[r2SCAN meta-GGA] KDN [P21/c, no. 14]: energy above the convex hull = 251 meV/atom, crystal binding energy relative to isolated atoms = 3.77 eV per atom, volumetric mass density = 2.24 g/cm^3; vs measured: density = 2.201 g/cm³
[r2SCAN shifted to the HSE06 gap] LaSiF7 [P21/m]: lowest photon energy with direct absorption coefficient α_dir ≥ 1 μm⁻¹ = 9.70 eV, calculated excess of the optical onset over the energy gap = 0.06 eV, lowest photon energy with direct absorption coefficient α_dir ≥ 10 μm⁻¹ = 10.01 eV, direct optical absorption coefficient α at λ = 589 nm = 0.00 per μm, ideal PCE at 0.5 μm absorber thickness (direct transitions only) = 0.0 %
[r2SCAN+U] RbFe3(SeO4)2(OH)6 [R-3m]: C11 = 138 GPa, C12 = 41.6 GPa, C13 = 22.0 GPa, C33 = 53.0 GPa, C44 = 30.8 GPa, C14 = 1.5 GPa
[r2SCAN meta-GGA] MgPd2Cu [Fm-3m, no. 225]: imaginary part of the interband dielectric function at 0.5 eV = 15, imaginary part of the interband dielectric function at 0.75 eV = 32, imaginary part of the interband dielectric function at 1 eV = 31, imaginary part of the interband dielectric function at 1.25 eV = 28, imaginary part of the interband dielectric function at 1.5 eV = 29, imaginary part of the interband dielectric function at 2 eV = 14
[r2SCAN meta-GGA] ZrNiPt6 [C2/m, no. 12]: unsigned on-site spin magnetic moment (Ni, w/ SOC) = 0.95 μ_B, total spin mag. moment incl. SO coupling = 1.05 μB per formula unit
[r2SCAN meta-GGA] YNi3Si2 [C2/m]: calculated band-gap energy = 0.0 eV
[r2SCAN+rVV10] C4H10N2S [P21/c, no. 14]: electron m* at 2° relative to the c axis = 2.6 m_0, m_e* at 2° from the (100) plane normal = 7.8 m_0, m_e*[010] = 18 m_0
[r2SCAN meta-GGA] calcium carbonate [P321, no. 150]: elastic shear modulus = 27.5 GPa, Young's modulus E = 74.4 GPa, transverse contraction ratio = 0.35, volumetric mass density = 2.70 g/cm^3, inverse volume compressibility = 80.3 GPa, A^U = 2.4; vs measured: CaCO3 (calcite, R-3c): shear modulus = 32 GPa (298 K, polycrystalline average), Young's modulus = 84.3 GPa, Poisson's ratio = 0.31, density = 2.71 g/cm³ (at STP), bulk modulus = 76.8 GPa (isotropic polycrystal average)
[r2SCAN+rVV10] C9H7FeO4 [P-1, no. 2]: C44 = 8.3 GPa, C55 = 6.8 GPa, C66 = 10.0 GPa, C14 = -3.6 GPa, C15 = 1.0 GPa, C16 = -1.1 GPa
[HSE06 hybrid DFT] ordered Ga0.2Al0.8P [Imm2, no. 44]: calculated band-gap energy = 2.3 eV
[r2SCAN+rVV10] C32H30O8S2 [P-1, no. 2]: m*_h,a = 2.1 m_0
[r2SCAN+rVV10] C2H5Cu2N5O5S [P21/c, no. 14]: energy above the convex hull = 139 meV/atom, crystal binding energy relative to isolated atoms = 4.43 eV per atom, volumetric mass density = 2.99 g/cm^3
[r2SCAN meta-GGA] Y2CoGa8 [P4/mmm]: average QTAIM atomic volume of Y = 14.9 Å3, average QTAIM atomic volume of Co = 14.1 Å3, average QTAIM atomic volume of Ga = 18.9 Å3
[r2SCAN meta-GGA] copper manganese antimonide [F-43m, no. 216]: avg. Bader charge (Mn) = 0.85 e, avg. Bader charge (Cu) = -0.38 e, avg. Bader charge (Sb) = -0.47 e
[r2SCAN+rVV10] Rb10O3Br4 [I4/mmm, no. 139]: Rb–O nearest-neighbor distance = 2.62 Å, Rb–Br nearest-neighbor distance = 3.49 Å
[r2SCAN meta-GGA] Sc3Al5O12 [Ia-3d, no. 230]: average QTAIM atomic volume of Sc = 8.5 Å3, average QTAIM atomic volume of Al = 3.3 Å3, average QTAIM atomic volume of O = 13.1 Å3
[r2SCAN meta-GGA] β-silver vanadium trioxide [C2/m, no. 12]: m_h* at 4° from [10−1] = 4.1 m_0, hole effective mass along the b axis = 5.8 m_0, m_h at 22° to the (001) plane normal = 12 m_0
[r2SCAN+U] HgNiF6 [R-3]: calculated band-gap energy = 1.9 eV
[r2SCAN meta-GGA] KZnNpO5 [C2/c, no. 15]: ΔH_f = -2.3 eV per atom
[r2SCAN meta-GGA] Ti2MnFePt2Al2 [P-4m2]: density of states at the Fermi level with spin-orbit coupling = 0.18 per eV per atom, E_coh with spin-orbit coupling = 5.06 eV per atom
[r2SCAN meta-GGA] NaAgBe2F6 [C2/c, no. 15]: avg. Bader charge (Na) = 0.91 e, avg. Bader charge (Ag) = 0.81 e, avg. Bader charge (Be) = 1.79 e, avg. Bader charge (F) = -0.88 e
[r2SCAN meta-GGA] Pd8Bi2As [P4/mmm, no. 123]: width of the hyperbolic frequency range = 0.00 eV, mean ε2 over 800–2500 nm (interband only, no Drude term) = 35
[r2SCAN meta-GGA] Pr12Pt7In [I4/mcm]: avg. Bader charge (Pr) = 1.31 e, avg. Bader charge (Pt) = -2.02 e, avg. Bader charge (In) = -1.56 e
[r2SCAN+U] CoVO4 [Cmcm, no. 63]: m*_h,a = 1.2 m_0, hole mass parallel to the c-axis = 3.4 m_0, hole effective mass along the b axis = 44 m_0